formula & case & functional & shortest magnesium-iridium distance [Å] & net Bader charge of the Mg solute atom [e] & normal expansion relative to the clean grain boundary [Å] \\
\hline
Mg at the Σ5 (001) twist grain boundary in fcc Ir & substituting for Ir, 1.35 solute atoms per nm² & r²SCAN & 2.78 & 1.65 & 0.01 \\